DFT results

formula & case & method & calculated band gap [eV] \\
\hline
AuPd & (11-20) slab, ~7 Å thick ({110} of the parent cubic lattice), outermost Pd replaced by Ni & DFT (PBE) & 0.00 \\